Calculations on a free-standing (110) film of 8 cation layers cut from monoclinic (P21/c) Hf0.5Zr0.5O2 (Hf and Zr in alternate planes, with 5 H2O taken up on each face per 38 Å² cell) with r²SCAN+rVV10 (remark: not checked against measurements; some molecules are loosely bound and turn easily; sensitive to the arrangement of H) yield an average bond length of 3-fold coordinated O at the surface with the lower vacuum level of 2.08 Å, an average QTAIM atomic charge of O coordinated to 3 cations at the surface with the lower vacuum level of -1.30 e, an average bond length of OH bonded to 1 cation on the surface with the lower vacuum level of 2.12 Å, a mean QTAIM charge of OH bonded to 1 cation at the surface with the lower vacuum energy level of -0.69 e, an average bond length d of OH with 2 cation neighbors on the lower-vacuum-level side of 2.18 Å and an atoms-in-molecules (AIM) charge averaged over OH species bonded to 2 cations on the face with the lower-lying vacuum level of -0.70 e.
Calculations on an unsupported 5-cation-layer HfO2 (111) slab cleaved from the cubic Fm-3m phase (surface loading of 4 H2O for every 44 Å² of each face) with r²SCAN+rVV10 (remark: not checked against measurements; the film left that phase as it relaxed, and what it became depends on the search; some molecules are loosely bound and turn easily; sensitive to the arrangement of H) yield a mean bond distance from O to its 3 nearest-neighbor cations at the surface where the vacuum level is higher of 2.12 Å, a ⟨q_Bader⟩ of O bound to 3 cations at the higher-E_vac surface of -1.31 e, a mean bond distance from O to its 4 nearest-neighbor cations at the surface where the vacuum level is higher of 2.19 Å, a ⟨q_Bader⟩ of O bound to 4 cations at the higher-E_vac surface of -1.34 e, a mean bond distance of OH attached to 1 cation on the side with the higher vacuum level of 2.10 Å and an average partial charge (Bader) on OH attached to 1 cation on the face where the vacuum level is higher of -0.68 e.
Calculations on a free-standing (001) film of 6 cation layers cut from polar orthorhombic (Pca21) ZrO2 (polar axis c, with 2 × (O replaced by NH) on each face per 27 Å² cell, faces named by its polarization as cut) with r²SCAN+rVV10 (remark: not checked against measurements; the film left that phase as it relaxed, and what it became depends on the search) yield a ⟨M–O⟩ bond length of 3-coordinated O at the positive polar (P⁺) termination of 2.11 Å and an average net atomic charge (Bader) of oxygen with 3 cation neighbors at the polarization's positive face of -1.33 e.